Calculated properties

BaPd₄O₈ (R3̄m) (cell parameters taken from BaNi₄O₈) was studied in PBEsol (remark: doubtful: the cells may differ in a second way, such as a distortion that only some of them made, so their differences needn't come from the stated change), where its DOS within ~0.4 eV of E_F equals 0.621 states/eV per atom.